Q: What does hybrid DFT (HSE06) give for SrPbBi2 (space group P4/mmm)?
A: The enthalpy of formation is -0.46 eV per atom.

Q: What does MACE-MPA-0 (machine-learned potential) give for PdIn (space group P6/mmm)?
A: The Voigt–Reuss–Hill shear modulus is 36.35 GPa, the Young's modulus (Voigt–Reuss–Hill average) is 94.94 GPa, the energy relative to the CsCl-type phase is 20.24 meV per atom, the Poisson's ratio (Voigt–Reuss–Hill average) is 0.306, the polycrystalline P-wave velocity is 3.883 km/s and the polycrystalline shear wave velocity is 2.053 km/s.

Q: What does EAM (force field) give for Co4Fe3Pd (space group Pm) (under biaxial strain of -0.75% in the (001) plane)?
A: The E_strain is 0.520 meV per atom and the mean in-plane stress σ∥ (positive = tensile) is -0.915 GPa.

Task: estimate the DFT-PBEsol result for BiGeLiTe3 (space group P3m1).
Answer: enthalpy of formation -0.36 eV per atom

Task: estimate the DFT-PBEsol result for CdLa2NiO6 (space group R3) (ordering with R3 symmetry, 43% of pairs unlike).
Answer: energy relative to the R-3 ordering with 57% unlike pairs 77.59 meV per atom and mh* (harmonic average over directions) 3.829 m_e

Q: What does DFT (LDA) give for Cd3Fe2Y4 (space group P2/m) (using the Mg3Y4Fe2 cell parameters)?
A: The total magnetic moment per atom is 0.30 μB per atom.

Q: What does DFT (r2SCAN) give for TaNbInB (space group P-3m1) (on the lattice of TaNbInC)?
A: The N(E) within ~0.2 eV of EF is 0.218 states/eV per atom, the Voigt–Reuss–Hill shear modulus is 113.3 GPa, the Young's modulus (Voigt–Reuss–Hill average) is 284.7 GPa, the elastic modulus C11 is 337.5 GPa, the elastic modulus C12 is 129.8 GPa and the elastic modulus C13 is 124.1 GPa.

Q: What does hybrid DFT (HSE06) give for Cu4IrPt5 (space group P4/mmm)?
A: The average volume per atom is 13.8 A^3/atom.

Task: estimate the TM result for Mo2Nb4Ta3 (space group P-3m1) (at p = 4 GPa) (remark: doubtful).
Answer: N(E) within ~0.2 eV of EF 0.999 states/eV per atom

Q: What does PET-OMAD-S (machine-learned potential) give for HgIn2Te2 (space group P21/m)?
A: The average volume per atom is 29.6 A^3/atom.

Task: estimate the hybrid DFT (HSE06) result for CdSe3Te2Zn4 (space group Cm) (under biaxial strain of +0.8% in the (001) plane).
Answer: electron effective mass m* 0.12 m_e

Task: estimate the PET-MAD-S 1.6 (machine-learned potential) result for Mg2AuInS4 (space group I-42m) (+2% biaxial strain in the (001) plane).
Answer: E_strain 2.669 meV per atom and mean in-plane stress σ∥ (positive = tensile) 0.909 GPa

Task: estimate the DFT (r2SCAN) result for LaNiPd3In (space group R3m) (remark: doubtful: it includes the strain energy of another functional's geometry).
Answer: enthalpy of formation -0.60 eV per atom

Task: estimate the DFT-PBEsol result for CdGeRb4SnZn (space group Cm).
Answer: average volume per atom 37.0 A^3/atom

Task: estimate the M06-SX result for Ge2PbSi (space group Amm2) (using the SnSiGe2 cell parameters).
Answer: theoretical band gap 0.00 eV

Q: What does PET-OMat-S (machine-learned potential) give for Ag2MgSc4Zn (space group R-3m)?
A: The Voigt–Reuss–Hill shear modulus is 28.93 GPa, the Young's modulus (Voigt–Reuss–Hill average) is 75.97 GPa, the elastic modulus C11 is 115.7 GPa, the elastic modulus C12 is 50.03 GPa, the elastic modulus C13 is 37.53 GPa and the elastic modulus C33 is 128.0 GPa.